rutile HfO2 (P42/mnm) / DFT-PBEsol / energy relative to the P21/c structure 56.45 meV/atom